Simulation summary

Calculations on AgNiCo3Nb (space group R3m, rhombohedral) with HSE06 hybrid DFT (remark: doubtful: it includes the strain energy of another functional's geometry) yield a ΔE_mix vs. F-43m NbCo4Ag and F-43m NbNi4Ag of 1.342 meV per atom.